crystal & space group & method & ΔE relative to the I4/m configuration [meV atom⁻¹] \\
\hline
Sr$_2$ZrHfO$_6$ & No. 124 & PBEsol & 0.407 \\